First-principles data

Q: What does r2SCAN+rVV10 give for the K2PtCl4 (100)/La2GeI2 (0001) interface, fit 2?
A: The W_sep is 0.149 J/m², the minimum distance across the interface d_min is 3.41 angstrom and the interfacial dipole energy is -0.689 eV.

Task: estimate the r2SCAN+rVV10 result for the SrNb2O6 (011)/tetragonal BaTiO3 (100) interface.
Answer: W_sep 1.39 J/m², minimum distance across the interface d_min 1.89 angstrom and interfacial dipole energy -1.58 eV

Q: What does r2SCAN+rVV10 give for Pa-3 PtP2(100) on I4/mcm SrS2(112)?
A: The W_sep is 0.917 J/m², the minimum distance across the interface d_min is 2.24 angstrom and the interfacial dipole energy is 2.03 eV.

Task: estimate the r2SCAN+rVV10 result for the ZnAs2 (100)/NaCl (100) interface.
Answer: W_sep 0.223 J/m², minimum distance across the interface d_min 3.00 angstrom and interfacial dipole energy 0.148 eV

Q: What does r2SCAN+rVV10 give for the LaRu2 (100)/ZnO (11-20) interface (remark: this method failed a lab check: work of separation)?
A: The W_sep is 2.63 J/m².

Q: What does r2SCAN+rVV10 give for the TiSe (10-10)/AgAlSe2 (110) interface (remark: this method failed a lab check: work of separation)?
A: The W_sep is 0.828 J/m².

Task: estimate the HSE06 + spin-orbit coupling result for the junction between In0.375Al0.625Sb and GaAs0.125Sb0.875, pseudomorphic on GaSb(001).
Answer: conduction band offset ΔE_c (positive if lower in In0.375Al0.625Sb) -0.606 eV, valence band offset ΔE_v (positive if lower in GaAs0.125Sb0.875) -0.136 eV, calculated band gap of In0.375Al0.625Sb 1.18 eV and calculated band gap of GaAs0.125Sb0.875 0.438 eV

Q: What does r²SCAN give for lanthanum yttriate (No. 73)?
A: The mass per unit volume is 5.51 g/cc, the ΔE vs. competing phases is 32 meV atom⁻¹ and the atomization energy per atom is 7.06 eV per atom.

Task: estimate the HSE06 + spin-orbit coupling result for the junction between AlSb and Al0.5625Ga0.4375Sb, pseudomorphic on GaSb(001).
Answer: conduction band offset ΔE_c (positive if lower in AlSb) -0.0248 eV, valence band offset ΔE_v (positive if lower in Al0.5625Ga0.4375Sb) -0.199 eV, calculated band gap of AlSb 1.46 eV and calculated band gap of Al0.5625Ga0.4375Sb 1.23 eV

Task: estimate the r2SCAN+rVV10 result for the InGaO3 (0001)/LuN (100) interface, fit 2.
Answer: W_sep 1.42 J/m², minimum distance across the interface d_min 1.98 angstrom and interfacial dipole energy 0.562 eV

Task: estimate the r2SCAN+rVV10 with HSE06 band edges result for the Au (111)/CaSe (100) contact, fit 2 (remark: this method failed a lab check: a barrier's change between two metals on one substrate).
Answer: n-type SBH 1.36 eV and p-type SBH 1.49 eV

Q: What does r²SCAN give for the Bi/InGaAs2 (001) interface?
A: The interfacial energy per unit area (γ_int) is 0.580 J/m².